Simulation summary

SiBr3* on Mo(111) | rev-vdW-DF2 | shortest Br–Mo bond length between adsorbate and surface 2.72 Å | shortest Si–Mo bond length between adsorbate and surface 2.35 Å | max. Br-Si bond length (adsorbate) 2.42 Å